Li2FrAs in Pmmn / r²SCAN+rVV10 / energy separation between the two highest valence bands 0.12 eV
Ga3PtMg2 in P6_3/mmc / DFT-r2SCAN / ratio of absorption cross-section to particle volume for a small sphere suspended in water at wavelengths of 400 to 700 nm 11 μm²/μm³ / ratio of absorption cross-section to particle volume for a small sphere suspended in water at wavelengths of 700 to 1350 nm 4.1 μm²/μm³